First-principles data

| compound | space group | theory | a-axis length [Å] | b-axis lattice constant [Å] | c-axis lattice parameter [Å] | crystal density [g cm⁻³] | mean NN distance [Å] | conventional-cell β [degrees] |
|---|---|---|---|---|---|---|---|---|
| KNaZn₃O₄ | Cm | DFT-r2SCAN | 11.83 | 3.370 | 8.359 | 4.429 | 2.052 | 133.5 |